First-principles data

We ran Quantum ESPRESSO (PBE, equivalent core) on the NH-bridged dimer HO–Si(O)(O)–NH–Si–H and found that its ΔE_B(O 1s) is 0.99 eV, its Si 2p core-level shift of the left atom is 3.90 eV and its Si 2p chemical shift for the right-hand atom is 1.07 eV. When a surface of F–Si(O)–NH–Si–CH₃ dimers strained by +1% is calculated with Quantum ESPRESSO (PBE, equivalent core), the ΔE_B(O 1s) is -1.04 eV, the Si 2p core-level shift of the left atom is 2.19 eV and the Si 2p chemical shift for the right-hand atom is 0.92 eV. When the H₃C–Si–Si–NH₂ dimer with one O atom inserted into the dimer bond is calculated with Quantum ESPRESSO (PBE, equivalent core), the ΔE_B(O 1s) is -0.70 eV and the Si 2p core-level shift of the left atom is 1.28 eV. When H3CO–Si(O)(O)–Si–OH dimers at +0.5% strain is calculated with VASP (PBE, half hole), the ΔE_B(O 1s) is 0.46 eV, the Si 2p core-level shift of the left atom is 2.60 eV and the Si 2p chemical shift for the right-hand atom is 1.03 eV.